DFT results

[r²SCAN+rVV10] ordered As2Se1.5S1.5 (100) (space group No. 8): surface energy γ = 0.19 J/m²
[DFT-r2SCAN] LiNiSn (10-13) (space group No. 194), ISPIN = 1 (remark: perhaps lowered by a distortion): surface energy γ = 0.86 J/m²
[r²SCAN+rVV10] MgAlTe2I (102) (space group No. 122) (remark: perhaps lowered by a distortion): surface energy γ = 0.49 J/m²
[DFT-r2SCAN] tetragonal SrWO4 (114): surface energy γ = 0.66 J/m²
[DFT-r2SCAN] AuReN2 (203) (space group No. 131): surface energy γ = 0.46 J/m²
[DFT-r2SCAN] Rh3In5GaTe (100) (space group No. 42): surface energy γ = 0.97 J/m²
[DFT-r2SCAN] TiSi2O6 (101) (space group No. 9): surface energy γ = 0.86 J/m²
[DFT-r2SCAN] RbGaSe2 (100) (space group No. 140): surface energy γ = 0.25 J/m²